Calculated properties

formula	space group	functional	result
ordered AuIn0.5Ga0.5	P21/m	DFT-r2SCAN	unscreened plasma energy of free electrons 6.95 eV; least unscreened plasma energy over polarisations 6.17 eV; lowest plasmon 10.68 eV; plasmonic quality −ε1/ε2 at 633 nm 1.1; sunlight absorbed by an opaque piece 20 %; daylight through a 10 nm film 16 %
Mg2Rh5GeB2	P4/mbm	DFT-r2SCAN	unscreened plasma energy of free electrons 2.87 eV; sunlight absorbed by an opaque piece 48 %; daylight through a 10 nm film 27 %; mean interband ε2 from 800 to 2500 nm 32
TiTaSnC	P-6m2	DFT-r2SCAN	unscreened plasma energy of free electrons 4.85 eV; least unscreened plasma energy over polarisations 2.97 eV; lowest plasmon 18.71 eV; sunlight absorbed by an opaque piece 43 %; daylight through a 10 nm film 30 %; width of hyperbolic range 0.00 eV
Sc4NbZn5	P4/mmm	DFT-r2SCAN	unscreened plasma energy of free electrons 3.45 eV; least unscreened plasma energy over polarisations 3.23 eV; lowest plasmon 14.06 eV; sunlight absorbed by an opaque piece 47 %; daylight through a 10 nm film 26 %; width of hyperbolic range 0.00 eV